| Formula | System | Method | Remark | Result |
|---|---|---|---|---|
| Ru(10-10) with 1.1 O per nm² on its terrace | etch step *Ru + *O → RuO(g) (the Ru is an adatom, and takes O from the terrace), 0.92 nm² cell | RPBE//r2SCAN+rVV10 | not checked against measurements; its electronic state is in doubt; r2SCAN+rVV10's magnetism here may be an artefact; the open-shell product is less sure | overall barrier (largest rise from any state to a later one, desorption included) 5.22 eV |
| HfF4(100) | ligand transfer F* + WCl6 → Cl* + WFCl5, which hands Cl to a top Hf atom (originally bonded to 6 F), 1.52 nm² cell | RPBE//r2SCAN+rVV10 | r2SCAN+rVV10 missed its lab check on barriers; a more strongly bound state lies off this path | overall barrier (largest rise from any state to a later one, desorption included) 1.39 eV |
| a-InGaZnO4 at a surface coverage of 6.9 OH/nm² | reaction OH* + aniline → NHPh* + H2O (surface group's replacement), lateral cell size 1.16 nm² | rev-vdW-DF2//r2SCAN+rVV10 | not checked against measurements; a higher saddle may lie on the way; one patch of a glass that a learned potential made; other bonds change too; the barrier may be largely the molecule's release from another site; the path ends above the lowest product, and the step's own rise may be far lower | overall barrier (largest rise from any state to a later one, desorption included) 1.37 eV |
| F migration toward the Si/Ti-terminated (0001) face of Ti5Si3 from just beneath it | initial state: most stable site 2.15–4.3 Å deep, final state: most stable subsurface site down to 2.15 Å, moving atom: the most weakly adsorbed of 5 F per cell (10.4 nm⁻²), others remain adsorbed | r2SCAN+rVV10 on rescaled rev-vdW-DF2 geometries | not checked against measurements; the slab may have a lower magnetic state | overall barrier (without zero-point energy) 1.09 eV |
| hydroxylated m-HfO2(-111) with 2.3 terminal and 2.3 bridging OH groups per nm² | reaction O-H* + O-Hf(NEtMe)3* → (O)2Hf(NEtMe)2* + HNEtMe (later ligand exchange; following O-H* + Hf(NEtMe)4 → O-Hf(NEtMe)3* + HNEtMe; the grafted Hf is bonded to two O of the surface), lateral cell area of 1.31 nm² | r2SCAN+rVV10 | this method missed its lab check on barriers; a higher saddle may lie on the way; the path ends above the lowest product, and the step's own rise may be far lower | overall barrier (largest rise from any state to a later one, desorption included) 1.58 eV |
| GaN(10-10), with one NH2 on each top Ga and one H on each top N | reaction N-Ga(NMe2)2* + NH3 → N-Ga(NH2)(NMe2)* + HNMe2 (co-reactant's ligand exchange; following N-H* + Ga(NMe2)3 → N-Ga(NMe2)2* + HNMe2; the grafted Ga is bonded to one NH and one NH2 of the surface), 0.99 nm² cell | RPBE//r2SCAN+rVV10 | r2SCAN+rVV10 missed its lab check on barriers; a higher saddle may lie on the way; the path ends above the lowest product, and the step's own rise may be far lower | overall barrier (largest rise from any state to a later one, desorption included) 0.63 eV |
| ZnF2 surface with (110) orientation | ligand transfer F* + BBr3 → Br* + BFBr2, which hands Br to a top Zn atom (originally bonded to 5 F), A = 1.65 nm² per surface cell | rev-vdW-DF2//r2SCAN+rVV10 | r2SCAN+rVV10 missed its lab check on barriers; a higher saddle may lie on the way; a lower path may exist; a more strongly bound state lies off this path; the product has a lower form | overall barrier (largest rise from any state to a later one, desorption included) 0.67 eV |
| hydroxylated β-Ga2O3(010), with 5.8 terminal OH and 5.8 bridging OH per nm² | reaction O-H* + Ti(OiPr)4 → O-Ti(OiPr)3* + iPrOH (first ligand exchange), 1.37 nm² cell | HSE06-D3(BJ)//r2SCAN+rVV10 | r2SCAN+rVV10 missed its lab check on barriers; the path ends above the lowest product, and the step's own rise may be far lower | overall barrier (largest rise from any state to a later one, desorption included) 1.24 eV |
| α-cristobalite SiO2(101) with a single-silanol density of 4.9 nm⁻² | reaction O-H* + Mg(EtCp)2 → O-Mg(EtCp)* + EtCpH (first ligand exchange), lateral cell size 1.63 nm² | RPBE//r2SCAN+rVV10 | r2SCAN+rVV10 missed its lab check on barriers; the path ends above the lowest product, and the step's own rise may be far lower | overall barrier (largest rise from any state to a later one, desorption included) 0.85 eV |
| N migration toward the Al-terminated (110) face of Al3Ti from below | adsorbate density 5.7 N nm⁻² (4/cell), subsurface-to-surface path of the weakest-bound atom between its lowest-energy sites, initial depth up to 2.15 Å, remaining adsorbates on the surface | RPBE on rescaled rev-vdW-DF2 geometries | not checked against measurements | overall barrier (without zero-point energy) 0.25 eV |
| inward H diffusion at the FM Ni(100) surface | H coverage 1.8 atoms/nm², from the most stable surface site to the most stable subsurface site up to 2.15 Å deep | BEEF-vdW on rescaled rev-vdW-DF2 geometries | the same calculation in rev-vdW-DF2 missed its lab check | overall barrier (without zero-point energy) 0.97 eV |
| F diffusion into the Si-terminated ZrSi2(021) surface | axes c < a < b, the most weakly bound atom of an adsorbed layer of 9.8 F atoms/nm² (6 per cell), with the others left on the surface, from its most stable site up to 2.58 Å deep to that 2.58 to 5.16 Å deep | r2SCAN+rVV10 on rescaled rev-vdW-DF2 geometries | not checked against measurements; metastable, as a structure with a displaced host atom lies lower; the saddle leads to a state with another adatom moved | overall barrier (without zero-point energy) 0.81 eV |
| outward diffusion of hydrogen at the Si-terminated hexagonal MoSi2(10-11) surface | adsorbate density 9.8 H nm⁻² (7/cell), subsurface-to-surface path of the weakest-bound atom between its lowest-energy sites, initial depth up to 2.15 Å, remaining adsorbates on the surface | rev-vdW-DF2 | not checked against measurements | overall barrier (without zero-point energy) 0.16 eV; zero-point correction to the barrier -0.03 eV; rate prefactor (300 °C) 9.4e+12 s⁻¹ |
| fluorinated (10-10) facet of wurtzite-phase ZnO carrying 11.9 F per square nanometre | ligand transfer F* + Ga(CH3)3 → CH3* + GaF(CH3)2, which hands CH3 to a top Zn atom (originally bonded to 4 F and 1 O), A = 1.34 nm² per surface cell | rev-vdW-DF2//r2SCAN+rVV10 | r2SCAN+rVV10 missed its lab check on barriers; a higher saddle may lie on the way; a lower path may exist; a more strongly bound state lies off this path; the barrier may be largely the molecule's release from another site; the surface is metastable, as it has a lower form | overall barrier (largest rise from any state to a later one, desorption included) 1.15 eV |
| F-terminated bixbyite In2O3(111) (3.4 F nm⁻²) | ligand transfer F* + AlCl(CH3)2 → Cl* + AlF(CH3)2, which hands Cl to a top In atom (originally bonded to 3 O and 3 F), A = 1.78 nm² per surface cell | rev-vdW-DF2//r2SCAN+rVV10 | r2SCAN+rVV10 missed its lab check on barriers; a higher saddle may lie on the way; a lower path may exist; a more strongly bound state lies off this path; the reagent may bind far more strongly at the surface's O; the saddle may be that of another motion | overall barrier (largest rise from any state to a later one, desorption included) 1.79 eV |
| Cl diffusion into the Si-terminated NbSi2(10-12) surface | Cl coverage 1.0 atoms/nm², from the most stable surface site to the most stable subsurface site up to 2.15 Å deep | RPBE on rescaled rev-vdW-DF2 geometries | not checked against measurements; a host atom moved far off its site; a lower route may have been missed | overall barrier (without zero-point energy) 6.78 eV |
| H migration toward the Al-terminated (110) face of Al3Ta from below | 1.4 × 10¹⁴ H atoms/cm², migration from the most favorable site 2.15–5 Å deep to the most favorable one no deeper than 2.15 Å | RPBE on rescaled rev-vdW-DF2 geometries | not checked against measurements | overall barrier (without zero-point energy) 0.34 eV |
| O diffusion into the Pt(111) surface | O overlayer of areal density 10.6 nm⁻² (5 atoms per cell), most weakly held atom penetrating from its optimal site on the surface to its optimal site no more than 2.15 Å beneath it, remainder left adsorbed | r2SCAN+rVV10 on rescaled rev-vdW-DF2 geometries | not checked against measurements; the layer reconstructs the surface, and other reconstructions may be lower | overall barrier (without zero-point energy) 1.88 eV |
| (-111) surface of monoclinic ZrO2, hydroxylated with 4.5 bridging OH per nm² | reaction O-H* + Sn(NMe2)4 → O-Sn(NMe2)3* + HNMe2 (first ligand exchange), lateral cell size 1.33 nm² | r2SCAN+rVV10 | this method missed its lab check on barriers; the path ends above the lowest product, and the step's own rise may be far lower | overall barrier (largest rise from any state to a later one, desorption included) 0.54 eV |
| Si(100)(2×1) with two Cl atoms per dimer (one on each Si) | etch step (*Si)2(*SiCl)CCl → the surface without it + CCl2(g) (CCl2 leaving, with its neighbour's Cl; C in place of the reacting Si atom), 1.18 nm² slab model | HSE06-D3(BJ)//r2SCAN+rVV10 | r2SCAN+rVV10 missed its lab check on barriers; a spin crossing wasn't calculated; for the first to leave a perfect terrace; other bonds change too; the products lie above the transition state; the saddle covers only part of the step | overall barrier (largest rise from any state to a later one, desorption included) 7.45 eV |
| YF3 surface with (010) orientation | ligand transfer F* + Sn(acac)2 → acac* + SnF(acac), which hands acac to a top Y atom (originally bonded to 8 F), A = 1.66 nm² per surface cell | ωB97M-V//r2SCAN+rVV10 | r2SCAN+rVV10 missed its lab check on barriers; a lower path may exist; a more strongly bound state lies off this path | overall barrier (largest rise from any state to a later one, desorption included) 1.37 eV |